Computed values

According to harmonic transition-state theory on rev-vdW-DF2, O3* dissociation to O2* + O* on O/Ir(111) with an initial coverage of 9.7 O atoms/nm² (cell cross-section 1.03 nm^2) (remark: this method missed its lab check on clean surfaces' barriers; the layer rearranges into a higher form than its reference, and a lower one may exist; the search may have missed a lower arrangement of the layer; the barrier may be too low, as DFT didn't follow the whole path) has a log10 of the backward rate constant in s⁻¹ (300 °C, per site at unit coverages) of 4.4 and a log10 of the reaction probability per collision from the gas (300 °C, if the layer doesn't block it) of 0.0. At the HSEsol level, a missing Be atom in wurtzite BeO (energetically preferred configuration in each charge state) (remark: not checked against measurements) shows a relaxation volume (charge -2, Fermi level at the valence band top) of 5.1 Å³, a relaxation volume (charge -2, Fermi level at the conduction band bottom) of -10.8 Å³, a slope of the formation energy with tensile biaxial strain in the (001) plane (charge -2, Fermi level at the valence band top) of -253 meV/% and a slope of the formation energy with tensile strain under uniaxial stress along [100] (charge -2, Fermi level at the valence band top) of -94 meV/%. According to r2SCAN on r2SCAN+rVV10 geometries, one HF molecule in borophosphosilicate glass with three B and two P to 14 Si (modelled as Si28B6P4O75) (at one cell's bottleneck, in a ring of 5 Si, 1 B, 1 P and 7 O atoms, centred 2.23 Å from the nearest atom of the undisturbed glass, closest contact H to O 1.66 Å) (remark: not checked against measurements; the glass is a bond-switching model; for the intact gas, which may also react with the glass) has a barrier to permeation (highest point of the easiest path through the glass, relative to the free gas) of -0.01 eV and a barrier to diffusion (highest point of the easiest path through the glass, relative to the lowest site) of 0.58 eV. At the transition-state theory on HSE06-D3(BJ)//r2SCAN+rVV10 level, the reaction [C4H10O3P]* + Ru(dmbd)(CO)3 → [C4H10O3P]Ru(dmbd)(CO)2* + CO (Ru(dmbd)(CO)3 = tricarbonyl(2,3-dimethylbutadiene)ruthenium) at a full inhibitor layer of butylphosphonic acid (bound by BuPO3H2 + OH* → PC4H10O3* + H2O; 3.4 per nm²) on amorphous SiO2 surface bearing 4.1 OH groups per nm² (A = 1.45 nm², P = 10 Pa) (remark: not checked against measurements; one patch of a glass that a learned potential made; the slab has a lower form; with estimated vibrations) shows a Arrhenius activation energy of desorption of the gaseous product (250 °C) of 0.22 eV and a log10 of the rate constant of desorption of the gaseous product in s⁻¹ (250 °C) of 11.1. At the CCSD(T) with measured sublimation enthalpies level, the reaction 1/2 [RhCl(CO)2]2(g) + 1/2 H2O(g) → Rh(s) + 1/2 CO2(g) + 3/2 CO(g) + HCl(g) shows a reaction enthalpy at 298 K of 0.69 eV. According to r2SCAN+rVV10, wurtzite AlN with In on 16.7% of the cation sites ((0001) film at -3% biaxial strain, one quasi-random Al40In8N48 cell) (remark: not checked against measurements) has a longitudinal sound speed along c at open circuit of 10.16 km/s. According to DFT (r2SCAN), a Zn atom (bonded to 4 O at 1.92 to 2.03 Å) in a-In–Ga–Zn–O with cation ratio In:Ga:Zn = 3:1:1 (pristine structure from quench run 1) (remark: such values missed their lab check; a learned potential made the glass) has a quadrupole coupling C_Q of ⁶⁷Zn of 14.3 MHz and a field-gradient asymmetry η of 0.41. At the rev-vdW-DF2//r2SCAN+rVV10 level, the etch step SF6(g) → 3 F (each on 1 Si) + SF3 (on 1 Si) (SF6 breaking its S-F bond) on bare Si(100) slab with p(2×2) buckled dimer rows (1.18 nm^2 surface supercell) (remark: not checked against measurements) shows an activation barrier (from the adsorbed state) of 0.22 eV, a transition-state energy (relative to the separated reactants) of 0.00 eV, a reverse barrier of 8.40 eV and an overall barrier (largest rise from any state to a later one) of 0.22 eV. At the PBEsol ΔSCF on r2SCAN+rVV10 geometries level, an S atom (bonded to 2 O, and to Ru of the surface) of intact adsorbed SO2 on clean Ru(0001) (adsorption density 0.99 nm⁻²) (remark: not checked against measurements) shows a core-level S 2p3/2 binding-energy shift (relative to S bonded to 2 O in gaseous SO2, after adding the adsorbate-free surface's work function) of -5.09 eV. At the detailed balance with unit sticking on r2SCAN+rVV10//rev-vdW-DF2 level, Pt(MeCp)(CH3)3 adsorbed on Pt(111) (remark: the same calculation in rev-vdW-DF2 missed its lab check on binding energies) shows a log10 of the desorption rate constant in s⁻¹ (200 °C) of -0.9, a log10 of the desorption rate constant in s⁻¹ (300 °C) of 2.5 and a log10 of the desorption rate constant in s⁻¹ (400 °C) of 4.8. At the scalar-relativistic r2SCAN level, a pair of neutral P and Xe atoms in vacuum (lowest of the calculated electronic states) shows an energy of the next electron configuration found above the lowest (2.8 Å apart) of 0.81 eV. At the DFT (r2SCAN) level, a complex of a N atom occupying an O lattice site and a Ga atom occupying a Zn lattice site in wurtzite ZnO (P63mc, No. 186) (charge 0, atom: O with 1 Ga at 1.90 Å and 3 Zn at 2.00 to 2.03 Å, 1.9 Å from the defect) shows a Bader charge of O (ground state) of -1.29 e and a change in the Bader charge of O (from the perfect crystal) of -0.02 e. According to DFT (r2SCAN), the V_Au–C complex in AuAl2 (Fm-3m, No. 225) (C coordination: 6 Al, incl. E_f(V_Au) vs. elemental Au, C source: CH4, H2 released) (remark: not checked against measurements) has a solution energy (without zero-point energy) of 4.93 eV and a solution energy (with zero-point energy) of 4.31 eV. According to HSE06 ΔSCF on r2SCAN geometries, a Ga atom (neighbours O at 1.78, 1.84 and 1.91 Å; H at 1.67 Å; nearest metal Zn at 2.90 Å; 1.67 Å from the defect) at an O vacancy holding one H (charge -1; as H on metal; the missing O was bonded to 2 Ga and 2 Zn; nearest metals Zn at 1.9 Å, Ga at 2.1 Å, Ga at 2.1 Å, Zn at 2.2 Å and Zn at 3.2 Å) in amorphous Ga-Zn oxide (Ga:Zn = 1:1) (remark: not checked against measurements; a learned potential made the glass; metals trap two of the electrons, and in HSE06 such forms are almost never as stable as charge +1; without the cell's charged background, about 0.2 eV higher per unit of positive charge) has a core-level Ga 2p binding-energy shift (relative to its element's mean in the defect-free film) of 0.17 eV. According to PW6B95-D3(BJ)//ωB97X-D3(BJ), the reaction TaF5(g) + SiH4(g) → Ta(SiH3)F4(g) + HF(g) (remark: not checked against measurements) has an activation enthalpy at 298 K (from separated reactants, singlet path) of 177.4 kJ/mol. At the PBEsol + Boltzmann transport level, D022 Al3Ti(112) with one adsorbed N atom per cell (lateral cell area of 110 Å²) (remark: the same calculation in r2SCAN missed its lab check on pure metals) shows a diffuseness 1 - p of electron scattering (share of drift momentum lost, 0 if specular) of 0.883, an added resistivity times thickness per surface of a thick film (averaged over current directions) of 22.26 μΩ cm nm, an added resistivity times thickness per surface of a thick film (current along [11-1]) of 25.83 μΩ cm nm, an added resistivity times thickness per surface of a thick film (current along [1-10]) of 18.71 μΩ cm nm, a diffuse-scattering cross-section per defect of 18.5 Å² and a rise in resistivity times thickness over the clean surface's, scaled to one defect per nm² of 4.68 μΩ cm nm. According to DFT (PBEsol), perovskite-phase SrTiO3 with La occupying 4 of the Sr sites and Ga occupying 4 of the Ti sites in 8 formula units (single quasirandom supercell, lattice fixed at its zero-stress parameters, P1 symmetry, a ≤ b ≤ c in pseudocubic notation, single-domain state at 0 K) (remark: the same calculation in r2SCAN+rVV10 missed its lab check; the cell is polar, so this may be a frozen ferroelectric's response; omits the quantum motion that keeps real SrTiO3 non-polar) has a mean static permittivity of 65.1, a static permittivity along a of 69.8, a static permittivity along b of 58.1 and a static permittivity along c of 67.2. According to RPBE//rev-vdW-DF2, Mo(110) with adsorbed CCHC(C)O (remark: the same calculation in rev-vdW-DF2 missed its lab check) has a formation energy (against CH4(g), H2O(g) and H2(g)) of 5.15 eV. According to RPBE on r2SCAN geometries, Al_Mo in a-MoN (avg. over sites) (remark: not checked against measurements; a learned potential made the glass; some hops differ from the host atom's; only 2 sites gave a value; sites were chosen for an easy hop of the host's atom) has a binding energy to a neighbouring Mo vacancy (positive if they attract) of 0.45 eV and an activation energy of the vacancy hop relative to Mo's own (barrier difference less binding) of -1.07 eV. According to r2SCAN ΔSCF on r2SCAN+rVV10 geometries, a surface Ru atom (bonded to 6 Al and 4 Ru, and to O of the adsorbate; level with the adsorbate-free surface's top heavy atom; one of 4 alike) beside reacted O3 (split into 3 × O (on Al and Ru)) on clean RuAl(110) surface (adsorption density 1.00 nm⁻²) (remark: its lab check passed, but had no case like this; its calibration, in a metal, may not carry over; other products may be lower) has a core-level Ru 3d5/2 binding energy (from the Fermi level, calibrated to one measured line) of 279.01 eV. According to DFT (PBEsol), the solute element Mo at the (111)-oriented free surface of Cu (Fm-3m, No. 225) (Mo adatom attached to the close-packed B-type step (triangular microfacet) of unreconstructed vicinal (332), terrace width 11.7 Å, one Mo per 7.6 Å of step) (remark: converged only to about 0.04 eV) has a change in the work function from the clean surface's of -0.22 eV. At the transition-state theory on HSE06-D3(BJ)//r2SCAN+rVV10 level, MoOCl4 adsorbed on a full inhibitor layer of acetylacetone (enol) (bound by Hacac + OH* → C5H7O2* + H2O; 3.6 per nm²) on amorphous Al2O3 surface bearing 7.2 OH groups per nm² (simulation cell cross-section 1.11 nm²) (remark: not checked against measurements; one patch of a glass that a learned potential made; the adsorbed precursor is ionized, so this holds only at about one per cell; the slab has a lower form; with estimated vibrations) shows a Arrhenius activation energy of molecular desorption (400 °C) of 0.87 eV, a log10 of the rate constant of molecular desorption in s⁻¹ (250 °C) of 8.1, a log10 of the rate constant of molecular desorption in s⁻¹ (400 °C) of 10.1 and a log10 of the rate constant of molecular desorption in s⁻¹ (550 °C) of 11.2. At the DFT (r2SCAN) level, LaPt2B2C (I4/mmm, No. 139) (r²SCAN geometry) shows a mean Fermi velocity of 6.25 ×10⁵ m/s. At the rev-vdW-DF2 level, an adlayer of atomic O on Si-terminated IrSi(011) (axes b < a < c) (cell cross-section 1.57 nm^2) shows a work function (0.6 per nm²) of 5.19 eV and a mean Bader charge per adsorbate (0.6 per nm²) of -1.27 e. At the r2SCAN+rVV10 level, HCl on O-capped TiN(111), one full O layer on the next layer's N sites (non-dissociative adsorption, θ = 1.08 nm⁻²) (remark: an idealized termination) shows a shortest hydrogen bond (Cl-H···O, from the adsorbate's H to the acceptor) of 1.98 Å and a largest change in Cl-H bond length on adsorption of 0.011 Å. At the rev-vdW-DF2//r2SCAN+rVV10 level, (cyclopentadienyl)tris(dimethylamido)hafnium adsorbed on a full inhibitor layer of CF3COOH (bound by CF3COOH + OH* → C2O2F3* + H2O; 4.2 per nm²) on amorphous HfO2 surface bearing 6.7 OH groups per nm² (simulation cell cross-section 1.19 nm²) (remark: not checked against measurements; one patch of a glass that a learned potential made) shows a molecular adsorption energy (negative if bound) of -0.55 eV. According to HSE06-D3(BJ)//r2SCAN+rVV10, the reaction SiH4(g) + Cl* → H* + SiH3Cl(g) (exchange with a surface group; the two bonds swap partners) at a surface Ge atom next to Si on chlorine-terminated Si(001)-2×1 surface (periodic surface cell, 2.36 nm²) (remark: not checked against measurements; other bonds change too) has an activation barrier (from the adsorbed state) of 1.34 eV, a transition-state energy (relative to the separated reactants) of 1.16 eV and a reverse barrier (from the adsorbed products) of 1.36 eV. At the LAK on r2SCAN geometries level, an O atom (bonded to 2 Ga and 1 Zn; to 1 In, 2 Ga and 1 Zn without the defect; 3.38 Å from the defect) at interstitial H (charge -1; as H on metal; nearest metals In at 2.0 Å, In at 2.0 Å, Zn at 2.4 Å, Zn at 2.9 Å and In at 3.1 Å) in a-InGaZnO4 at a low density of 5.53 g/cm³ (remark: such values missed their lab check; a learned potential made the glass; usually not the lowest form at this charge) shows a quadrupole coupling C_Q of ¹⁷O of 3.85 MHz. At the TASK on r2SCAN+rVV10 geometries level, a metal-ferroelectric-metal stack of (001)-oriented P4mm PbTiO3 and Pt(001) electrodes at zero bias (17 cation planes thick, ending in PbO, fcc Pt strained to fit the film, abrupt single-domain model, with La in place of all the outermost cations at its top interface) (remark: not checked against measurements; carriers spilled into the film in r2SCAN+rVV10, so barriers and fields reflect a pinned band edge, not the interface; a band edge is near the Fermi level in r2SCAN+rVV10, so carriers may spill into the film; such voltages were far off in lab checks, mostly with the wrong sign) shows a built-in voltage (top electron barrier minus bottom, at zero displacement field) of -0.66 V. At the ωB97X-D3(BJ) level, gaseous TaF2(OH)⁺ (doublet, cation of: difluoro(hydroxo)tantalum) shows a zero-point energy of 0.466 eV, a lowest harmonic wavenumber of 54 cm-1 and a highest harmonic wavenumber of 3844 cm-1. According to ωB97M-V//ωB97X-D3(BJ), the gas-phase DEA reaction e⁻ + NiI → Ni + I⁻ (remark: not checked against measurements) has a thermochemical threshold energy at 0 K of 0.03 eV. According to transition-state theory with Eckart tunneling on PW6B95-D3(BJ)//ωB97X-D3(BJ), the gas-phase abstraction Ru(cymene)(tmm) + H → Ru(cyclo[C(CH(CH2)(CH3))CHCHC(CH3)CHCH])(tmm) + H2 (cymene: p-cymene, tmm: trimethylenemethane) (remark: not checked against measurements) has a log10 of the rate constant in cm³ molecule⁻¹ s⁻¹ (100 °C, high-pressure limit) of -15.0, a log10 of the rate constant in cm³ molecule⁻¹ s⁻¹ (200 °C, high-pressure limit) of -14.2, a log10 of the rate constant in cm³ molecule⁻¹ s⁻¹ (300 °C, high-pressure limit) of -13.6 and a log10 of the rate constant in cm³ molecule⁻¹ s⁻¹ (400 °C, high-pressure limit) of -13.1.